DFT results

Calculations on ZnIn4P4S (R3m) with DFT (PBEsol) yield an elastic Debye temperature θ<sub>D</sub> of 297.8 K.